Computed values

[GGA-PBEsol] antimony phosphate in #63: average electron effective mass = 0.68 m₀
[LDA] SrAl4S7 in #15: average electron effective mass = 0.30 m₀
[r²SCAN] K2TaSBr5 in I4mm (remark: doubtful): average electron effective mass = 1.19 m₀
[optPBE-vdW] Ba2CaPbS4 in #10 (remark: doubtful): average electron effective mass = 0.52 m₀
[MVS] Hf2N2Te in #71 (remark: doubtful): average electron effective mass = 0.40 m₀
[r²SCAN+D3(BJ)] AuSbS2 in Pm: average electron effective mass = 0.28 m₀
[optB88-vdW] ordered Hg0.25Mg0.75S0.5Te0.5 in #160 (remark: doubtful: the gap is so narrow that the bands may be inverted): average electron effective mass = 0.08 m₀
[optB88-vdW] Ca3In3S3ICl2 in #8 (remark: doubtful): average electron effective mass = 1.09 m₀